Computed values

formula & case & functional & remark & result \\
\hline
amorphous InGaZnO4 of low density (5.24 g/cm³) & O atom (bonded to 2 In and 1 Ga; 3.91 Å from the defect) at interstitial H (charge -1; as H on metal; nearest metals In at 1.9 Å, In at 2.1 Å, Ga at 3.1 Å, Ga at 3.1 Å and Zn at 3.4 Å) & DFT (r2SCAN) & such values missed their lab check; a learned potential made the glass; usually not the lowest form at this charge & electric quadrupole coupling constant C_Q of the O-17 nucleus 5.83 MHz; quadrupolar asymmetry 0.36 \\
gaseous ScH2(NH2)⁺ & doublet, rearranged, cation of: amidodihydridoscandium & ωB97X-D3(BJ) & - & Sc Hirshfeld charge 0.84 e; Hirshfeld ρ$_{s}$(Sc) 0.99 \\